Task: estimate the PBEsol result for the band of the skeletal bend at N bonded to two C and Hf (mixed with the motion of the slab's own bonds; skeletal bend at Hf bonded to three N and two Si; 2 modes per cell) at the reacting site after the step Hf(NEtMe)4 → Hf(NEtMe)3* + NEtMe* on pristine Si(100) in the p(2×2) asymmetric-dimer structure (cell covering 1.2 square nanometres) (remark: not checked against measurements; the product may have lower forms; rough, from few k-points).
Answer: infrared band strength per cell, summed over the two in-plane axes 34 km/mol